{"formula": "Ta₆NbWC₈", "sg": "Immm, no. 71", "case": "neutral Ta-site vacancy (site 3 of 3), simulation box of 32 atoms", "xc": "r2SCAN", "density of states within about 0.4 eV of the Fermi energy [states/eV per atom]": 0.307}
{"formula": "Ba2CaIn2Sb4", "sg": "C2/m", "xc": "HSE06", "remark": "doubtful: it includes the strain energy of another functional's geometry", "formation energy [eV atom⁻¹]": -0.8}
{"formula": "Mo₂Sn₂SeS₇", "sg": "Pm, no. 6", "xc": "rev-vdW-DF2", "formation energy [eV atom⁻¹]": -0.4}
{"formula": "InAl₂PSb₂", "sg": "P3m1, no. 156", "case": "neutral Al antisite on the P site, 54-atom supercell, referenced to the pure elements", "xc": "PET-OMat-S (machine-learned potential)", "E_form [eV]": 1.8}
{"formula": "Ca₂CrSbO₆", "sg": "P2₁/c, no. 14", "case": "(010)-oriented surface, t_film = 8.3 Å", "xc": "MACE-MPA-0 (machine-learned potential)", "surface energy γ [J/m²]": 1.3}
{"formula": "Mg₂Hf₂Ti", "sg": "I4/mmm, no. 139", "case": "(110)-oriented surface, t_film = 4.2 Å", "xc": "HSE06", "work function Φ [eV]": 3.6}
{"formula": "In3Ga2AlN6", "sg": "P2", "xc": "M06-2X", "theoretical maximum bandgap in the neighbourhood of the Fermi energy [eV]": 5.038, "theoretical energy of the lowest unoccupied state relative to the highest occupied state [eV]": 5.038}
{"formula": "Ti5S4", "sg": "I4/m", "xc": "vdW-DF-cx", "density of states within about 0.4 eV of the Fermi energy [states/eV per atom]": 0.765}
{"formula": "Zr4Co", "sg": "Ibam", "case": "(010) surface, 18.9 Å film", "xc": "HSE06", "work function Φ [eV]": 3.5}
{"formula": "KSrBi", "sg": "P6₃/mmc, no. 194", "xc": "r2SCAN", "average electron effective mass [m0]": 0.08}
{"formula": "AuAg₄Sn", "sg": "P1̄, no. 2", "xc": "PBEsol", "theoretical bandgap energy [eV]": 0.0}
{"formula": "Ga₅SbAs₂Se₃", "sg": "Pmm2, no. 25", "xc": "HISS", "V/N [A^3/atom]": 25}
{"formula": "MgIn₈", "sg": "I4/mmm, no. 139", "xc": "r2SCAN", "V/N [A^3/atom]": 26}
{"formula": "LaIrGe", "case": "(001) surface slab, slab thickness of about 10 Å, surface indexed in the ordered cell", "xc": "r2SCAN", "work function Φ [eV]": 3.5}
{"formula": "La₂NiCuO₆", "sg": "R3̄, no. 148", "case": "(112̄0)-oriented surface, t_film = 8.2 Å", "xc": "LDA", "remark": "doubtful: it includes the strain energy of another functional's geometry", "surface energy γ [J/m²]": 1.4}
{"formula": "Cr12AlGaGe2", "sg": "Fm-3", "xc": "PBEsol+DMFT", "long-time d-shell moment in the paramagnet (maximum over sites) [μ_B]": 0.164, "maximum equal-time d-shell moment [μ_B]": 1.969, "mass enhancement m*/m": 1.284}
{"formula": "Hf₂AlGa₅", "sg": "Cmmm, no. 65", "xc": "HSE06", "remark": "doubtful: it includes the strain energy of another functional's geometry", "ΔH_mix relative to HfGa₃ (I4/mmm) and HfAl₃ (I4/mmm) [meV atom⁻¹]": 17.63}
{"formula": "Cd₂Hg₃STe₄", "sg": "Cm, no. 8", "case": "neutral Hg-site vacancy (site 3 of 3), 30-atom supercell, referenced to the pure elements", "xc": "WC", "remark": "doubtful: it includes the strain energy of another functional's geometry", "E_form [eV]": 1.8}
{"formula": "Sb₄Se₃Te₃", "case": "neutral Sb-site vacancy (site 1 of 4) in a sheet, simulation box of 20 atoms", "xc": "r2SCAN", "vertical height h between the lowest and highest atoms [Å]": 7.103, "mean outward relaxation of the nearest neighbours around the defect [Å]": -0.439, "maximum host-atom displacement [Å]": 2.461}
{"formula": "La₃Zn₂Sn₂", "sg": "Immm, no. 71", "case": "neutral Sn-site vacancy, simulation box of 35 atoms", "xc": "PBEsol", "density of states within about 0.4 eV of the Fermi energy [states/eV per atom]": 0.957}
{"formula": "Zr₂GaC", "sg": "R3̄m, no. 166", "xc": "HISS", "density of states within about 0.4 eV of the Fermi energy [states/eV per atom]": 0.241}
{"formula": "CoNi₃Pt₄Se₁₆", "sg": "P1, no. 1", "xc": "PBEsol", "remark": "doubtful: it includes the strain energy of another functional's geometry", "ΔH_mix relative to CoPtSe₄ (P1) and NiPtSe₄ (P1) [meV atom⁻¹]": -2.461}
{"formula": "Y₂Cu₃InGa₄", "sg": "P4̄m2, no. 115", "case": "neutral Cu self-interstitial, 30-atom supercell, referenced to the pure elements", "xc": "MACE-MPA-0 (machine-learned potential)", "remark": "doubtful", "E_form [eV]": 1.2}
{"formula": "HfTiCu", "sg": "P4/nmm", "xc": "HISS", "theoretical bandgap energy [eV]": 0.0}